Simulation summary

AgCu2Al in Pmmn, (001) surface, 14.0 Å film | EAM (force field) | surface energy per unit area: 1.21 J/m²
tetragonal In2AlPSb2(100) surface in #119, 6.6 Å thick layer | PET-OMat-S (machine-learned potential) | surface energy per unit area: 0.48 J/m²